DFT results

Formula, Case, Functional, Remark, Result
heavily doped InSb (F-43m) with 6.25% substitution of In by Mg ([Mg] = 9.0×10²⁰ cm⁻³), "non-SOC calculation, ordered array of charge-neutral dopants, undoped r2SCAN+rVV10 cell parameters", LAK on r2SCAN geometries, the same calculation in HSE06 missed its lab check, shift of the absorption edge to higher energy 0.710 eV; hole Drude effective mass 0.425 m_e; bare plasma frequency ωp 1.71 eV
GaAs (F-43m) with Ca on 3.12% of the Ga sites (6.9×10²⁰ cm⁻³), "periodic array of neutral dopants, at the undoped r2SCAN lattice, no spin-orbit coupling", TASK on r2SCAN geometries, the same calculation in HSE06 missed its lab check, shift of the absorption edge to higher energy 0.322 eV
In₂O₃ (Ia-3) doped with niobium to 4.8×10²⁰ cm⁻³ (1.56% of the indium sites), "ordered array of neutral impurities, 6 nearest-neighbor O, pure host's r2SCAN lattice, local symmetry 2, spin-orbit coupling neglected", TASK on r2SCAN geometries, the same calculation in HSE06 missed its lab check, "Burstein–Moss shift of the undoped host at the same electron concentration in the rigid-band approximation 1.128 eV; m*_opt (undoped host, rigid bands, same electron concentration) 0.397 m_e; bare plasma frequency ωp of the pristine host under rigid-band n-type doping to the same carrier density 1.82 eV"
"aluminum-doped Zn₂SnO₄ (P₄₁₂₂) (Al on 3.12% of Zn sites, 7.7 × 10²⁰ Al atoms per cm³)", "periodic neutral impurity centers, 6 O in the first coordination shell, pristine r2SCAN lattice vectors, non-SOC calculation", r2SCAN, the same calculation in HSE06 missed its lab check, "Burstein–Moss shift of the undoped host at the same electron concentration in the rigid-band approximation 0.963 eV; m*_opt (undoped host, rigid bands, same electron concentration) 0.399 m_e; bare plasma frequency ωp of the pristine host under rigid-band n-type doping to the same carrier density 1.63 eV"
heavily doped InSb (F-43m) with 3.12% substitution of In by Ge ([Ge] = 4.5×10²⁰ cm⁻³), "non-SOC calculation, ordered array of charge-neutral dopants, undoped r2SCAN+rVV10 cell parameters", HSE06 on r2SCAN geometries, this method missed its lab check, "Burstein–Moss shift of the undoped host at the same electron concentration in the rigid-band approximation 1.046 eV; m*_opt (undoped host, rigid bands, same electron concentration) 0.177 m_e; bare plasma frequency ωp of the pristine host under rigid-band n-type doping to the same carrier density 1.87 eV"
heavily doped GaSb (F-43m) with 3.12% substitution of Ga by Si ([Si] = 5.5×10²⁰ cm⁻³), "non-SOC calculation, ordered array of charge-neutral dopants, undoped r2SCAN+rVV10 cell parameters", r2SCAN, the same calculation in HSE06 missed its lab check, "Burstein–Moss shift of the undoped host at the same electron concentration in the rigid-band approximation 0.592 eV; m*_opt (undoped host, rigid bands, same electron concentration) 0.171 m_e; bare plasma frequency ωp of the pristine host under rigid-band n-type doping to the same carrier density 2.11 eV"
heavily doped CdTe (F-43m) with 1.56% substitution of Te by Br ([Br] = 2.3×10²⁰ cm⁻³), "non-SOC calculation, ordered array of charge-neutral dopants, undoped r2SCAN+rVV10 cell parameters", LAK on r2SCAN geometries, the same calculation in HSE06 missed its lab check, "Burstein–Moss shift of the undoped host at the same electron concentration in the rigid-band approximation 0.819 eV; m*_opt (undoped host, rigid bands, same electron concentration) 0.276 m_e; bare plasma frequency ωp of the pristine host under rigid-band n-type doping to the same carrier density 1.06 eV"
"2H-CdS (P6₃mc) with Ga substituting for 2.78% of the Cd, 5.5×10²⁰ cm⁻³", "non-SOC calculation, ordered array of charge-neutral dopants, undoped r2SCAN+rVV10 cell parameters", TASK on r2SCAN geometries, the same calculation in HSE06 missed its lab check, "Burstein–Moss shift of the undoped host at the same electron concentration in the rigid-band approximation 0.967 eV; m*_opt (undoped host, rigid bands, same electron concentration) 0.396 m_e; bare plasma frequency ωp of the pristine host under rigid-band n-type doping to the same carrier density 1.39 eV"
F-43m phase of GaAs with Sn-for-As substitution at 6.25% of the As positions (doping level 1.4×10²¹ cm⁻³), "neutral dopants on a regular lattice, r2SCAN cell of the dopant-free crystal, SOC off", HSE06 on r2SCAN geometries, this method missed its lab check, shift of the absorption edge to higher energy 0.385 eV
Al_Zn-doped cubic ZnS (F-43m) at 1.56% Zn-site occupancy (4.0×10^20 cm^-3), "neutral dopants on a regular lattice, r2SCAN cell of the dopant-free crystal, SOC off", r2SCAN, the same calculation in HSE06 missed its lab check, "Burstein–Moss shift of the undoped host at the same electron concentration in the rigid-band approximation 0.794 eV; m*_opt (undoped host, rigid bands, same electron concentration) 0.360 m_e; bare plasma frequency ωp of the pristine host under rigid-band n-type doping to the same carrier density 1.24 eV"
heavily doped GaSb (F-43m) with 1.56% substitution of Ga by Zn ([Zn] = 2.7×10²⁰ cm⁻³), "non-SOC calculation, ordered array of charge-neutral dopants, undoped r2SCAN+rVV10 cell parameters", r2SCAN, the same calculation in HSE06 missed its lab check, shift of the absorption edge to higher energy 0.299 eV; hole Drude effective mass 0.307 m_e; bare plasma frequency ωp 1.11 eV
"Cl_Se-substituted γ-InSe (R3m) at an Cl fraction of 3.12% on the Se site, 5.3×10²⁰ cm⁻³", "bulk layered structure, periodic neutral dopants, site beside 3 In in the upper half of the layer (along z), host r2SCAN+rVV10 lattice, SOC off", HSE06 on r2SCAN+rVV10 geometries, this method missed its lab check, "Burstein–Moss shift of the undoped host at the same electron concentration in the rigid-band approximation 0.915 eV; m*_opt (undoped host, rigid bands, same electron concentration) 0.330 m_e; bare plasma frequency ωp of the pristine host under rigid-band n-type doping to the same carrier density 1.49 eV"
F-43m phase of InAs with Sn-for-As substitution at 6.25% of the As positions (doping level 1.1×10²¹ cm⁻³), "non-SOC calculation, ordered array of charge-neutral dopants, undoped r2SCAN+rVV10 cell parameters", LAK on r2SCAN geometries, the same calculation in HSE06 missed its lab check, "Burstein–Moss shift of the undoped host at the same hole concentration in the rigid-band approximation 0.534 eV; m_opt (pristine host, rigid-band model, equal hole density) 0.516 m_e; unscreened plasmon energy of the undoped host at matched hole density in the rigid-band approximation (RBA) 1.72 eV"
MgZnO₂ (Pmc21) with 6.25% of the Zn sites occupied by Si (1.3×10²¹ cm⁻³), "ordered alloy phase, periodic dopants in the neutral charge state, undoped r2SCAN lattice vectors, spin-orbit effects omitted", HSE06 on r2SCAN geometries, this method missed its lab check, "Burstein–Moss shift of the undoped host at the same electron concentration in the rigid-band approximation 1.617 eV; m*_opt (undoped host, rigid bands, same electron concentration) 0.575 m_e; bare plasma frequency ωp of the pristine host under rigid-band n-type doping to the same carrier density 2.52 eV"
heavily doped CdTe (F-43m) with 3.12% substitution of Te by I ([I] = 4.5×10²⁰ cm⁻³), "non-SOC calculation, ordered array of charge-neutral dopants, undoped r2SCAN+rVV10 cell parameters", LAK on r2SCAN geometries, the same calculation in HSE06 missed its lab check; the sampled k-points may miss some valleys, "optical band gap widening (undoped host, same electron concentration, jellium background) 1.075 eV; optical mass of the pristine host at the same free-electron density with compensating jellium 0.356 m_e; intraband plasma frequency of the pure host at equal electron doping with a homogeneous neutralizing background 1.32 eV"
"ZnO:V (P63mc, [V] = 2.6×10²¹ cm⁻³, 6.25% of Zn sites)", "neutral dopants on a regular lattice, r2SCAN cell of the dopant-free crystal, SOC off", LAK on r2SCAN geometries, the same calculation in HSE06 missed its lab check, "Burstein–Moss shift of the undoped host at the same electron concentration in the rigid-band approximation 1.965 eV; m*_opt (undoped host, rigid bands, same electron concentration) 0.579 m_e; bare plasma frequency ωp of the pristine host under rigid-band n-type doping to the same carrier density 2.51 eV"
heavily doped ZnSe (F-43m) with 1.56% substitution of Zn by Na ([Na] = 3.4×10²⁰ cm⁻³), "neutral dopants on a regular lattice, r2SCAN cell of the dopant-free crystal, SOC off", TASK on r2SCAN geometries, the same calculation in HSE06 missed its lab check, shift of the absorption edge to higher energy 0.157 eV; hole Drude effective mass 0.800 m_e; bare plasma frequency ωp 0.769 eV
MgZnO2 (Pmc21) with Al on 6.25% of the Mg sites (1.3×10²¹ cm⁻³), "ordered alloy, periodic array of neutral dopants, at the undoped r2SCAN lattice, no spin-orbit coupling", r2SCAN, the same calculation in HSE06 missed its lab check, "Burstein–Moss shift of the undoped host at the same electron concentration in the rigid-band approximation 1.109 eV; m*_opt (undoped host, rigid bands, same electron concentration) 0.506 m_e; bare plasma frequency ωp of the pristine host under rigid-band n-type doping to the same carrier density 1.90 eV"
heavily doped ZnTe (F-43m) with 3.12% substitution of Te by I ([I] = 5.6×10²⁰ cm⁻³), "non-SOC calculation, ordered array of charge-neutral dopants, undoped r2SCAN+rVV10 cell parameters", TASK on r2SCAN geometries, the same calculation in HSE06 missed its lab check; the sampled k-points may miss some valleys, "optical band gap widening (undoped host, same electron concentration, jellium background) 0.506 eV; optical mass of the pristine host at the same free-electron density with compensating jellium 0.269 m_e; intraband plasma frequency of the pure host at equal electron doping with a homogeneous neutralizing background 1.69 eV"
"W_Sn-doped Zn₂SnO₄ (P₄₁₂₂) at 25% site fraction, 3.1×10²¹ W/cm³", "neutral dopants on a regular lattice, r2SCAN cell of the dopant-free crystal, SOC off", r2SCAN, "the same calculation in HSE06 missed its lab check; dopant states pin the Fermi level, so the carrier count is an estimate", "Burstein–Moss shift of the undoped host at the same electron concentration in the rigid-band approximation 0.475 eV; m*_opt (undoped host, rigid bands, same electron concentration) 0.316 m_e; bare plasma frequency ωp of the pristine host under rigid-band n-type doping to the same carrier density 0.971 eV"
InGaZnO4 (R3m) with W on 4% of the In sites (4.9×10²⁰ cm⁻³), "crystal with Ga and Zn in separate layers, periodic array of neutral dopants, at the undoped r2SCAN lattice, site symmetry 3m, no spin-orbit coupling", TASK on r2SCAN geometries, "the same calculation in HSE06 missed its lab check; dopant states pin the Fermi level, so the carrier count is an estimate", "Burstein–Moss shift of the undoped host at the same electron concentration in the rigid-band approximation 0.358 eV; m*_opt (undoped host, rigid bands, same electron concentration) 0.318 m_e; bare plasma frequency ωp of the pristine host under rigid-band n-type doping to the same carrier density 0.813 eV"
"P_Se-substituted γ-InSe (R3m) at an P fraction of 6.25% on the Se site, 1.1×10²¹ cm⁻³", "bulk layered material, dopants in the neutral charge state, periodically repeated, on the site beside 3 In below the midplane of its layer (along z), pristine-host r2SCAN+rVV10 cell, 3m point symmetry, without SOC", TASK on r2SCAN+rVV10 geometries, "the same calculation in HSE06 missed its lab check; another form is close in energy, and other methods may prefer it", shift of the absorption edge to higher energy 0.593 eV
"monoclinic Ga₂O₃ (β phase, C2/m) with a substitutional Ce density of 6.3×10²⁰/cm³ (1.67% of the Ga lattice sites)", "periodic neutral impurity centers, 6 O in the first coordination shell, pristine r2SCAN lattice vectors, non-SOC calculation", TASK on r2SCAN geometries, "the same calculation in HSE06 missed its lab check; dopant states pin the Fermi level, so the carrier count is an estimate", "Burstein–Moss shift of the undoped host at the same electron concentration in the rigid-band approximation 0.330 eV; m*_opt (undoped host, rigid bands, same electron concentration) 0.340 m_e; bare plasma frequency ωp of the pristine host under rigid-band n-type doping to the same carrier density 0.786 eV"
rutile GeO₂ (P42/mnm) doped with F on 3.12% of the O sites (2.2×10²¹ cm⁻³), "neutral dopants on a regular lattice, r2SCAN cell of the dopant-free crystal, SOC off", HSE06 on r2SCAN geometries, this method missed its lab check, "Burstein–Moss shift of the undoped host at the same electron concentration in the rigid-band approximation 1.897 eV; m*_opt (undoped host, rigid bands, same electron concentration) 0.531 m_e; bare plasma frequency ωp of the pristine host under rigid-band n-type doping to the same carrier density 2.41 eV"
heavily doped GaSb (F-43m) with 1.56% substitution of Ga by Be ([Be] = 2.7×10²⁰ cm⁻³), "non-SOC calculation, ordered array of charge-neutral dopants, undoped r2SCAN+rVV10 cell parameters", r2SCAN, the same calculation in HSE06 missed its lab check, "Burstein–Moss shift of the undoped host at the same hole concentration in the rigid-band approximation 0.307 eV; m_opt (pristine host, rigid-band model, equal hole density) 0.304 m_e; unscreened plasmon energy of the undoped host at matched hole density in the rigid-band approximation (RBA) 1.12 eV"
CdTe (F-43m) with P on 3.12% of the Te sites (4.5×10²⁰ cm⁻³), "periodic array of neutral dopants, at the undoped r2SCAN+rVV10 lattice, no spin-orbit coupling", LAK on r2SCAN geometries, the same calculation in HSE06 missed its lab check, shift of the absorption edge to higher energy 0.214 eV; hole Drude effective mass 0.635 m_e; bare plasma frequency ωp 0.990 eV
InGaZnO₄ (space group R3m) with 4% Ge substitution on the In sublattice (4.9×10²⁰ cm⁻³), "layered Ga/Zn ordering, periodically repeated neutral impurities, r2SCAN lattice of the pure host crystal, spin-orbit coupling not included", r2SCAN, the same calculation in HSE06 missed its lab check, "Burstein–Moss shift of the undoped host at the same electron concentration in the rigid-band approximation 0.794 eV; m*_opt (undoped host, rigid bands, same electron concentration) 0.354 m_e; bare plasma frequency ωp of the pristine host under rigid-band n-type doping to the same carrier density 1.38 eV"
"Ge:V (Fd-3m, [V] = 6.8×10²⁰ cm⁻³, 1.56% of Ge sites)", "periodic dopants in the neutral charge state, undoped r2SCAN lattice vectors, spin-orbit effects omitted, bottom of the conduction band taken at L", LAK on r2SCAN geometries, the same calculation in HSE06 missed its lab check, shift of the absorption edge to higher energy 0.626 eV; hole Drude effective mass 0.376 m_e; bare plasma frequency ωp 1.58 eV